Hg9 Mg2 Pb1 S6 Te6 in Cm, no. 8 was studied in PBEsol, where its formation energy equals -0.25 eV/atom. In2 Sb2 Se3 Te3 in Imm2, no. 44 was studied in PBEsol (remark: doubtful: it relaxed to a cell whose proportions differ from the given one's by over 8%), where its formation energy equals -0.14 eV/atom. Ba1 Ca2 F1 In1 O4 in I4/mcm, no. 140 was studied in r2SCAN, where its formation energy equals -2.91 eV/atom. ordered In0.5Ga0.5As in P3m1, no. 156 was studied in PBEsol, where its formation energy equals -0.22 eV/atom. Within r2SCAN, BaMgCu2P2 in P-3m1 is found to have a formation energy of -0.70 eV/atom. Al1 Pd2 Pt1 in Fmmm, no. 69 was studied in RPA@r2SCAN, where its formation energy equals -0.68 eV/atom. Within rSCAN, Ga2AlN2P in P63mc (remark: doubtful: it includes the strain energy of another functional's geometry) is found to have a formation energy of -0.52 eV/atom. Within MACE-MPA-0 (machine-learned potential), LiCu2SbSe4 in I-42m is found to have a formation energy of -0.39 eV/atom. Nb4ZrC4 in I4/m was studied in r2SCAN-L (remark: doubtful: it includes the strain energy of another functional's geometry), where its formation energy equals -0.73 eV/atom. Ga5Al2P3Sb4 in R3m was studied in LDA (remark: doubtful: it includes the strain energy of another functional's geometry), where its formation energy equals -0.20 eV/atom. Within HSE06, Nb6 Ta5 W1 in Immm, no. 71 is found to have a formation energy of 0.00 eV/atom. Within SevenNet-0 (machine-learned potential), Mo1 N5 Ti4 in I4/mmm, no. 139 is found to have a formation energy of -1.45 eV/atom. C1 Mo1 Si2 Ti1 Y2 in Cm, no. 8 (Cm order with 33% unlike pairs) was studied in PBEsol, where its formation energy equals -0.67 eV/atom. Within PET-OMat-S (machine-learned potential), Co1 Fe8 Ni1 in P3m1, no. 156 is found to have a formation energy of 0.05 eV/atom. Within rVV10, C26H12Te8 in P-1 is found to have a formation energy of 0.26 eV/atom. H8 Si1 Sr2 in C2/m, no. 12 was studied in optB88-vdW (remark: doubtful: it includes the strain energy of another functional's geometry), where its formation energy equals -0.40 eV/atom. Within PET-OMAD-S (machine-learned potential), As1 Ga3 P4 Sb2 in R3m, no. 160 is found to have a formation energy of -0.06 eV/atom. Within PET-OMat-S (machine-learned potential), Hf1 Sb1 in Cmcm, no. 63 is found to have a formation energy of -0.51 eV/atom. Within MACE-MPA-0 (machine-learned potential), Ga1 In1 O3 in R3m, no. 160 (remark: doubtful: it relaxed to a cell whose proportions differ from the given one's by over 8%) is found to have a formation energy of -1.57 eV/atom. Within MS-B86bl, Cr3 Mo2 in I4/mmm, no. 139 (remark: doubtful: it includes the strain energy of another functional's geometry) is found to have a formation energy of 0.15 eV/atom. As1 Au4 K2 P1 in P1, no. 1 was studied in PBEsol, where its formation energy equals -0.26 eV/atom. Within HSE06, Al1 Cd1 Cu4 in C2/m, no. 12 is found to have a formation energy of -0.09 eV/atom. Within HSE06, As4 Cd5 K2 P2 Zn3 in Fmm2, no. 42 is found to have a formation energy of -0.29 eV/atom. Within PBEsol, Ag2 S2 Si1 Te2 Zn1 in Pm, no. 6 is found to have a formation energy of -0.24 eV/atom. Ga4 N1 P2 Sb1 in Pm, no. 6 was studied in optPBE-vdW (remark: doubtful: it includes the strain energy of another functional's geometry), where its formation energy equals -0.11 eV/atom. Ni2Ru in P2/m was studied in r2SCAN (remark: doubtful: it includes the strain energy of another functional's geometry), where its formation energy equals 0.15 eV/atom. Within r2SCAN, Au1 Mg1 Sn2 in Cmcm, no. 63 is found to have a formation energy of -0.10 eV/atom. Within MACE-MPA-0 (machine-learned potential), Pb4 S4 Sn1 Te1 in R3m, no. 160 is found to have a formation energy of -0.49 eV/atom. Within PBEsol, Cu1 Pb4 Se2 Te3 in I4mm, no. 107 is found to have a formation energy of -0.24 eV/atom. Hf1 Mg1 Ni4 in F-43m, no. 216 was studied in r2SCAN, where its formation energy equals -0.38 eV/atom. Within HSE06, Ag4 Sc5 Si1 in P4/mmm, no. 123 is found to have a formation energy of -0.35 eV/atom. Within PBEsol, hafnium germanate in Pc, no. 7 is found to have a formation energy of -2.70 eV/atom.